Within DFT (r2SCAN), Li4BrF3 (P-62c) is found to have a net magnetic moment of 0.00 μB per atom.
Within hybrid DFT (HSE06), Na3SbO4 (P2/c) is found to have a net magnetic moment of 0.00 μB per atom.
Within DFT (r2SCAN), Ba2ZnF6 (I4/mmm) is found to have a net magnetic moment of 0.00 μB per atom.
Within DFT (r2SCAN), EuNiGa (Pnma) is found to have a net magnetic moment of 0.00 μB per atom.
Within hybrid DFT (HSE06), Na9Sm6NbO16 (P2) (remark: 4f moments left out) is found to have a net magnetic moment of 0.00 μB per atom.
NbVC2 (R-3m) was studied in DFT (PBE), where its net magnetic moment equals 0.00 μB per atom.
RbInSn2Se6 (Cmcm) was studied in r²SCAN+rVV10, where its net magnetic moment equals 0.00 μB per atom.
Within DFT (r2SCAN), CoRhP (P4/nmm) is found to have a net magnetic moment of 0.00 μB per atom.